Simulation summary

r²SCAN run on Cu in Fm-3m, Mo_Cu–Ti_Cu defect pair, supercell of 108 sites, pair distance 4.41 Å, ideal sites 4.37 Å apart, 2 shared host neighbours finished: atomic magnetic moment of molybdenum = 0.01 μ_B, atomic magnetic moment of titanium = 0.00 μ_B